| crystal | symmetry | functional | orbital moments (spins along c, Cr) [μB] | orbital moments (spins along a, Cr) [μB] |
|---|---|---|---|---|
| CrGa2Te4 | #164 | r2SCAN with spin–orbit coupling | 0.044 | -0.001 |